Computed values

We ran ωB97M-V//ωB97X-D3(BJ) on the reactant complex of the gas-phase protolysis SiH3N(CH3)2 + HCOOH → SiH2(N(CH3)2)(OCHO) + H2 (singlet) (remark: not checked against measurements) and found that its 298 K enthalpy referenced to the isolated reactants is -36.6 kJ mol⁻¹. When an intermediate of the gas-phase ligand exchange Cu(Me-amd) + BH3 → CuH + BH2N(C(CH3)(NCH3))(CH3) (singlet, with both the old and the new bonds; Me-amd: N,N'-dimethylacetamidinate) is calculated with r²SCAN-D4//ωB97X-D3(BJ) (remark: not checked against measurements), the 298 K enthalpy referenced to the isolated reactants is -283.2 kJ mol⁻¹.